Calculated properties

AsP2S3Sc6 (C2/m) / DFT-PBEsol / speed of sound (longitudinal, polycrystalline): 6.994 km s⁻¹ / isotropic aggregate V_S: 4.117 km s⁻¹ / Debye temperature Θ_D from the average sound velocity: 519.3 K
S2Se4SiSn2 (P3m1) / DFT (LDA) (remark: doubtful: it includes the strain energy of another functional's geometry) / enthalpy of formation: -0.35 eV per atom
GeO8SiTi2 (I-4m2), on the lattice of Hf2SiGeO8 / DFT-HSE06 / calculated band-gap energy: 3.78 eV
Pb2SSe2Sn2Te (Pmm2) / DFT-r2SCAN (remark: doubtful: the cell and its end members may not have kept one structure) / formation energy referenced to the Pmm2 phases of Pb4SSe2Te and Sn4SSe2Te: 3.082 meV atom⁻¹
AlAsInP (P3m1) / PET-MAD-S 1.6 (machine-learned potential) / mean κ_lat (T = 300 K): 35.00 W/mK / κ_L (⊥ c, 300 K): 37.34 W/mK / κ_L,c(300 K): 30.32 W/mK / mean κ_lat of the monoisotopic crystal at T = 300 K: 35.09 W/mK
Zn3Se2Te (P3m1) / DFT-HSE06 / V/N: 25.1 Å³/atom
Hf-W-Au compound Hf2WAu (P4/mmm) / DFT-r2SCAN / lowest zone-center optical phonon frequency (negative if imaginary): 93.32 cm⁻¹
hafnium tin lead arsenide Hf4SnPbAs6 (I-42m), +1.6% biaxial strain in the (100) plane / DFT-HSE06 (remark: doubtful) / D(E) averaged from about 0.4 eV below to about 0.4 eV above E_F: 0.357 states/eV per atom / E_strained − E_unstrained: 8.149 meV atom⁻¹
Ba-Rh-Zn compound BaRh2Zn3 (P6/mmm) / SevenNet-0 (machine-learned potential) (remark: doubtful: it relaxed to a cell whose proportions differ from the given one's by over 8%) / V/N: 19.7 Å³/atom
lanthanum silver cadmium phosphide LaAgCdP2 (P3m1) / PET-OMAD-S (machine-learned potential) / lowest zone-center optical phonon frequency (negative if imaginary): 67.41 cm⁻¹ / mean κ_lat (T = 300 K): 2.218 W/mK / κ_L (⊥ c, 300 K): 2.632 W/mK / κ_L,c(300 K): 1.390 W/mK / mean κ_lat of the monoisotopic crystal at T = 300 K: 2.232 W/mK
Al5Si3Sr2 (P-4m2) / DFT-PBEsol / ρ(300 K): 27.6 micro-ohm cm
magnesium oxide MgO, +2.25% uniaxial strain along [111], other dimensions held / WC / E_strained − E_unstrained: 5.035 meV atom⁻¹ / σ_uniaxial (tensile > 0): 7.637 GPa
CsNaZn2P2 (P-3m1) / DFT-PBEsol / elastic stiffness coefficient c13: 13.80 GPa / elastic stiffness coefficient c33: 48.04 GPa / elastic stiffness coefficient c44: 18.28 GPa / Poisson's ratio (Hill): 0.224 / speed of sound (longitudinal, polycrystalline): 4.386 km s⁻¹ / isotropic aggregate V_S: 2.617 km s⁻¹
magnesium cadmium mercury selenide MgCdHg2Se4 (I-42m) / PET-OMAD-S+D3(BJ) (machine-learned potential) / V/N: 27.0 Å³/atom
rubidium mercury scandium fluoride RbHgScF6 (P312), +1.2% uniaxial strain along [11-20] / DFT-r2SCAN / E_strained − E_unstrained: 0.209 meV atom⁻¹ / σ_uniaxial (tensile > 0): 0.300 GPa
FePt2Hg (P4/mmm), on the lattice of FePt2Zn / r2SCAN+rVV10 / total magnetic moment per atom: 0.94 μB/atom
rhodium gallium germanide Rh2Ga2Ge (P-3m1) / TM (remark: doubtful: the cell isn't fully relaxed) / V/N: 15.4 Å³/atom
HgZn3S2Se2 (Pm) / DFT-PBEsol / V/N: 22.2 Å³/atom
Sc-Nb-Co compound ScNbCo4 (F-43m) / PET-OMat-S (machine-learned potential) / speed of sound (longitudinal, polycrystalline): 5.837 km s⁻¹ / isotropic aggregate V_S: 3.151 km s⁻¹ / Debye temperature Θ_D from the average sound velocity: 445.5 K
lithium scandium rhodium phosphide LiScRhP (F-43m) / DFT-PBEsol / V/N: 13.5 Å³/atom
Mn-Fe compound Mn3Fe5 (R32) / DFT-PBEsol (remark: doubtful: the cell isn't fully relaxed) / V/N: 10.4 Å³/atom
Ba3OS4Si (R3m) / r2SCAN+D3(BJ)-ATM / enthalpy of formation: -2.24 eV per atom
BrI2Mg3P (Pm) / r2SCAN+SOC / CBM effective mass: 0.28 m0
Hf-Cd compound Hf5Cd (P4/mmm), +2% uniaxial strain along [100], other dimensions held / r2SCAN+SOC / D(E) averaged from about 0.2 eV below to about 0.2 eV above E_F: 1.096 states/eV per atom / E_strained − E_unstrained: 4.687 meV atom⁻¹ / σ_uniaxial (tensile > 0): 3.378 GPa